1. amorphous Ga-Zn oxide (Ga:Zn = 5:1), Ga atom (bonded to 4 O; 3.23 Å from the defect) at an O vacancy holding one H (charge -1; as H on metal; the missing O was bonded to 2 Ga and 1 Zn; nearest metals Ga at 1.4 Å, Ga at 1.8 Å, Zn at 2.8 Å, Ga at 3.2 Å and Ga at 3.3 Å): HSE06 on r2SCAN geometries (remark: such values missed their lab check; a learned potential made the glass; metals trap two of the electrons) gallium-71 quadrupolar coupling C_Q 8.2 MHz
2. amorphous InGaO_x (In/Ga = 1/5), Ga atom (neighbours O at 1.85, 1.89, 2.00 and 2.04 Å; H at 1.60 Å; nearest metal Ga at 2.92 Å; 1.6 Å from the defect) at an O vacancy with one H 4.1 Å away (charge +1; as H on metal; the missing O was bonded to 3 Ga; the metals nearest to the vacant site are Ga at 2.2 Å, Ga at 2.6 Å, Ga at 2.9 Å, Ga at 3.1 Å and Ga at 3.1 Å): LAK on r2SCAN geometries (remark: such values missed their lab check; a learned potential made the glass) gallium-71 quadrupolar coupling C_Q -16.9 MHz, electric-field-gradient (EFG) asymmetry η 0.71
3. amorphous GaZnO_x (Ga/Zn = 2/1), Ga atom (bonded to 5 O; to 4 O without the defect; 3.71 Å from the defect) at interstitial H (charge -1; as H on metal; nearest metals Ga at 1.5 Å, Ga at 2.6 Å, Ga at 2.8 Å, Ga at 3.1 Å and Zn at 3.1 Å): r2SCAN meta-GGA (remark: such values missed their lab check; a learned potential made the glass; usually not the lowest form at this charge; includes a lasting rearrangement of the glass) gallium-71 quadrupolar coupling C_Q -7.6 MHz, electric-field-gradient (EFG) asymmetry η 0.73
4. amorphous multicomponent oxide with In, Ga and Zn cations in a mole ratio of 4:1:1, Ga atom (bonded to 5 O; 3.85 Å from the defect) at interstitial H (charge +1; as a hydroxyl; nearest metals In at 2.5 Å, In at 2.6 Å, In at 2.6 Å, In at 2.7 Å and Ga at 2.8 Å): r2SCAN meta-GGA (remark: such values missed their lab check; a learned potential made the glass; the sign means little, as η is near 1) gallium-71 quadrupolar coupling C_Q -11.7 MHz, electric-field-gradient (EFG) asymmetry η 0.92